* wurtzite gallium arsenide [P6_3mc, #186], carriers: electrons, level: amset-hse06, length: 16, thickness: 5, oxide: 1, gates: 2, supply: 0.7, off: -8, mobility: 2130: DFT-HSE06 polar optical phonon scattering rate of channel electrons 5.5 per ps